crystal  system  theory  remark  lg(r<sub>net</sub> / s⁻¹) per site, competing pathways excluded, T = 150 °C  lg(r<sub>net</sub> / s⁻¹) per site, competing pathways excluded, T = 250 °C  lg(r<sub>net</sub> / s⁻¹) per site, competing pathways excluded, T = 350 °C  lg(r<sub>net</sub> / s⁻¹) per site, competing pathways excluded, T = 450 °C
amorphous HfO<sub>2</sub> film surface with an areal OH density of 6.7/nm²  reaction SiMe3(NEt2) → SiMe3* + NEt2* (with one of the surface's OH pulled off it and onto the Si, so that the unit has no bond to the surface; SiMe3(NEt2) = (diethylamino)trimethylsilane), 1.19 nm² slab cell, gas phase at 10 Pa  transition-state theory on ωB97M-V//r2SCAN+rVV10  r2SCAN+rVV10 missed its lab check on sticking probabilities; a product has no bond to the surface, and might desorb; one patch of a glass that a learned potential made; the product can fall back, so it assumes a further step that takes 1 s; with estimated vibrations  -11.8  -12.8  -13.5  -14.0